Computed values

Calculations on the aqueous conversion of [Au(C6H4N3)(H2O)] (linear, singlet, ligand bound by 1 ring N) to [Au(C6H5N3)(OH)] (linear, singlet, ligand bound by 1 ring N, protonated at ring N) (balanced by liquid water; ligand, in any protonation state: benzotriazole) with r2SCAN-D4/SMD//B3LYP-D4 with no outer waters (remark: not checked against measurements) yield a standard Gibbs energy change at 25 °C of -8.7 kJ/mol.
With ωB97M-V/SMD//B3LYP-D4 with 12 explicit outer waters and a learned potential's vibrations, we obtain for the aqueous conversion of [Fe(NO3)2(H2O)4]⁺ (octahedral, sextet, ligand bound by 2 O) to [Fe(NO3)2(H2O)3]⁺ (pentagonal bipyramidal, sextet, ligand bound by 4 O) (balanced by liquid water; ligand, in any protonation state: nitrate) (remark: not checked against measurements; unsure by about 10 kJ/mol) a standard Gibbs energy change at 25 °C of 3.0 kJ/mol.
Calculations on the aqueous conversion of [Hf(C2H2O3)(OH)2(H2O)3] (pentagonal bipyramidal, singlet, ligand bound by 1 alcohol O and 1 carboxyl O) to [Hf(C2H3O3)(OH)3(H2O)] (octahedral, singlet, ligand bound by 1 alcohol OH and 1 carboxyl O, protonated at coordinated alcohol O) (balanced by liquid water; ligand, in any protonation state: glycolate) with r2SCAN-D4/SMD//B3LYP-D4 with no outer waters (remark: not checked against measurements) yield a standard Gibbs energy change at 25 °C of -9.7 kJ/mol.
Calculations on the aqueous conversion of [Sb(C2O4)(OH)2]⁻ (seesaw, singlet, ligand bound by 2 carboxyl O) to [Sb(C2O4)(OH)2(H2O)]⁻ (square pyramidal, singlet, ligand bound by 2 carboxyl O) (balanced by liquid water; ligand, in any protonation state: oxalate) with LC-ωPBE-D3(BJ)/SMD//B3LYP-D4 with no outer waters (remark: not checked against measurements) yield a standard Gibbs energy change at 25 °C of 17.9 kJ/mol.
With PBE0-D3(BJ)/SMD//B3LYP-D4 with no outer waters, we obtain for the aqueous conversion of [Ga(C6H4O2)2(H2O)]⁻ (trigonal bipyramidal, singlet, ligand bound by 4 phenolic O) to [Ga(C6H4O2)2(H2O)2]⁻ (octahedral, singlet, ligand bound by 4 phenolic O) (balanced by liquid water; ligand, in any protonation state: catecholate) (remark: not checked against measurements) a standard Gibbs energy change at 25 °C of 10.0 kJ/mol.
Calculations on the aqueous conversion of [BiCl4(H2O)2]⁻ (octahedral, singlet) to [BiCl4]⁻ (seesaw, singlet) (any H2O consumed or released counted as liquid water) with r2SCAN-D4/SMD//B3LYP-D4 with no outer waters (remark: not checked against measurements) yield a standard Gibbs energy change at 25 °C of -1.9 kJ/mol.
With r2SCAN-D4/SMD//B3LYP-D4 with no outer waters, we obtain for the aqueous conversion of [Ce(H3SiO4)(H2O)7]²⁺ (dodecahedral, doublet, ligand bound by 1 O, protonated at O ×3) to [Ce(H3SiO4)(H2O)6]²⁺ (capped trigonal prismatic, doublet, ligand bound by 1 O, protonated at O ×3) (balanced by liquid water; ligand, in any protonation state: silicate) (remark: not checked against measurements; Ce's f orbital was held fixed, which can move it by several kJ/mol) a standard Gibbs energy change at 25 °C of 10.3 kJ/mol.
With r2SCAN-D4/SMD//B3LYP-D4 with no outer waters, we obtain for the aqueous conversion of HP2O7³⁻ (singlet, protonated at phosphoryl O) to HP2O7³⁻ (singlet, closed by a hydrogen bond from an acidic OH to another of its oxygens, protonated at phosphoryl O) (ligand, in any protonation state: pyrophosphate) (remark: not checked against measurements) a standard Gibbs energy change at 25 °C of -17.9 kJ/mol.
With ωB97M-V/SMD//B3LYP-D4 with no outer waters, we obtain for the aqueous conversion of [Ni(C2O4)(OH)(H2O)3]⁻ (octahedral, triplet, ligand bound by 2 carboxyl O) to [Ni(C2O4)(OH)(H2O)2]⁻ (square pyramidal, triplet, ligand bound by 2 carboxyl O) (balanced by liquid water; ligand, in any protonation state: oxalate) (remark: not checked against measurements) a standard Gibbs energy change at 25 °C of 13.5 kJ/mol.
With LC-ωPBE-D3(BJ)/SMD//B3LYP-D4 with no outer waters, we obtain for the aqueous conversion of [BaF(OH)(H2O)7] (distorted tricapped trigonal prismatic, singlet) to [BaF(OH)(H2O)5] (capped trigonal prismatic, singlet) (any H2O consumed or released counted as liquid water) (remark: not checked against measurements) a standard Gibbs energy change at 25 °C of -13.1 kJ/mol.
Calculations on the aqueous conversion of [As(C2O4)(OH)] (trigonal pyramidal, singlet, ligand bound by 2 carboxyl O) to [As(C2O4)(OH)(H2O)] (seesaw, singlet, ligand bound by 2 carboxyl O) (balanced by liquid water; ligand, in any protonation state: oxalate) with PBE0-D3(BJ)/SMD//B3LYP-D4 with no outer waters (remark: not checked against measurements) yield a standard Gibbs energy change at 25 °C of 10.7 kJ/mol.
Calculations on the aqueous conversion of [Ga(C6H4O2)(OH)(H2O)3] (octahedral, singlet, ligand bound by 2 phenolic O) to [Ga(C6H5O2)(OH)2(H2O)] (tetrahedral, singlet, ligand bound by 1 phenolic O, protonated at phenolic O) (balanced by liquid water; ligand, in any protonation state: catecholate) with r2SCAN-D4/SMD//B3LYP-D4 with no outer waters (remark: not checked against measurements) yield a standard Gibbs energy change at 25 °C of 27.4 kJ/mol.